crystal & symmetry & functional & remark & energy of mixing from Hf3Cu4Si2 and Hf3Cu4Ge2 in the P-62m structure [meV/atom] \\
\hline
Hf3Cu4SiGe & P-6 & HSE06 hybrid DFT & doubtful: it includes the strain energy of another functional's geometry & -0.945 \\